First-principles data

According to HSE06 ΔSCF on r²SCAN+rVV10 geometries, a surface Y atom (bonded to 5 O, and to O of the adsorbate; 1.3 Å below the adsorbate-free surface's top heavy atom; one of 2 alike) beside the adsorbed product of the step O-H* + MoO2Cl2 → O-MoO2Cl* + HCl on Y₂O₃(111) (bixbyite, hydroxylated, bridging OH: 3.1 nm⁻²) (surface concentration Γ = 0.52 nm⁻²) (remark: its lab check passed, but had no case like this; the product may have lower forms; less sure for a transition metal in a compound) has a XPS chemical shift of Y 3d5/2 from the substrate component of 0.20 eV.